Calculated properties

cubic SrF₂ by DFT-PBEsol -> computed bandgap 6.83 eV
Bi₃SbSeTe₅ (space group Cm), atomically thin sheet, 2L by DFT-HSE06 -> computed bandgap 0.78 eV
B3 AlAs, (110) face, slab thickness = 6.1 Å by PBE+D3(BJ) -> computed bandgap 0.25 eV [experiment: bulk AlAs (F-43m): band gap 2.13 eV (indirect)]
Ga₃AlN₂P₂ (space group Cmm2) by DFT-r2SCAN -> computed bandgap 0.00 eV
In₄Ga₂P₃Sb₂As (space group Cm) by PBEsol+D3(BJ) -> computed bandgap 0.00 eV
LiNO₂ (space group Imm2) by HSE06@PBE -> computed bandgap 4.08 eV
Mg₂GaAl₃O₈ (magnesium gallium aluminum oxide) (space group R3̄m) by HSE06@PBE -> computed bandgap 6.25 eV
Sn2S3Se, sheet by DFT-PBEsol -> computed bandgap 0.89 eV
NiAl (space group P213) by PW91 -> computed bandgap 0.00 eV [experiment: NiAl (CsCl structure, Pm-3m): band gap 0 eV (metallic, no gap)]
Ta₃NbO₁₀ (tantalum niobium oxide) (space group Pm) by r2SCAN+D3(BJ) -> computed bandgap 2.53 eV
In₅AlTe₆ (indium aluminum telluride), atomically thin sheet by DFT-PBEsol -> computed bandgap 1.67 eV
Cd₄HgTe₂Se₃ (space group Cm) by DFT-PBEsol (remark: doubtful: the gap is so narrow that the bands may be crossed or inverted) -> computed bandgap 0.09 eV